Calculated properties

Formula, Space group, Case, Theory, "Distance from the Hf atom to its nearest neighbour, Se (charge 0) [Å]", Displacement of the Hf atom from the lattice site (charge 0) [Å]
MgZn3Se4, P-43m, "Hf on Zn's site, an ordered alloy", r²SCAN, 2.54, 0.42